{"compound": "Pb6Fe2O9", "space_group": "I4/mmm", "method": "r²SCAN+U", "max. atomic moment [μB]": 3.65, "magnetization [T]": 0.00, "FM stabilisation energy against the most favourable competing order [meV per magnetic atom]": -278.3}
{"compound": "hexagonal TiPd2", "space_group": "#181", "method": "PBE", "net spin moment [Bohr magnetons per atom]": 0.00}
{"compound": "trigonal LiC3I", "space_group": "#143", "method": "r²SCAN+rVV10", "volume [Å³/atom]": 17.1}
{"compound": "Sc2O2S", "space_group": "P-3m1", "measured": "Sc2O2S (hexagonal, P63/mmc): formation enthalpy = -1828 kJ/mol (298 K)", "method": "r2SCAN", "heat of formation [eV atom⁻¹]": -3.34}